Q: What does ωB97X-D3(BJ) give for the gas-phase protolysis Rh(C2H4)2(acac) + PH3 → Rh(C2H4)2(PH2) + Hacac (Hacac: acetylacetone (enol), acac: acetylacetonate)?
A: The Rh–O interatomic distance for the bond that reacts in the first reactant is 2.05 Å, the Rh–O Mayer bond order in the first reactant (reacting bond) is 0.72, the first reactant's Hirshfeld charge on rhodium is 0.36 e, the r(H-P) for the reacting bond of reactant 2 is 1.42 Å and the BO_Mayer(H–P) of the reacting bond in reactant 2 is 0.98.